Computed values

rubidium magnesium bromide (RbMgBr₃) (space group P6₃/mmc, No. 194) was studied in HSE06, where its calculated direct band gap equals 5.23 eV. the Ni-Be compound NiBe₂ (space group Pnma, No. 62) was studied in r²SCAN, where its formation energy from the elements equals -0.35 eV/atom.